Crystal, Space group, Functional, Result
AgMnSe2, "R3m, No. 160", r2SCAN, shear elastic modulus 12 GPa; Young's modulus 33 GPa
N4NbSi2, "P6_3/mmc, No. 194", r2SCAN, mean atomic volume 10.8 Å³/atom
B2CPt2Sr, "I4/mmm, No. 139", r2SCAN, calculated VBM–CBM gap 0.00 eV
VF2, P42/mnm, r²SCAN+U, shear elastic modulus 29 GPa; Young's modulus 81 GPa